When Mo4S7Se in Pm (uniaxial strain ∥ [010]: +2.25%) is calculated with HSE06@PBE, the calculated band gap is 1.21 eV.